Calculated properties

compound; space group; system; method; result
tetragonal V₂RhSi₂; P4/mbm, No. 127; -; PBEsol; incompressibility 208 GPa
rhombohedral ordered Cd₀.₄Hg₀.₄Zn₀.₂Se; R3m, No. 160; -; optB88-vdW; calculated band gap 0.00 eV
cubic ordered Ba₀.₂₅Sr₀.₇₅O; Pm3̄m, No. 221; +2% biaxial strain in the (001) plane, other dimensions held; LDA+SOC; calculated Eg^dir 2.058 eV
orthorhombic Ga₆NP₅; Pmm2, No. 25; -; GW (G0W0@r²SCAN); calculated band gap 1.01 eV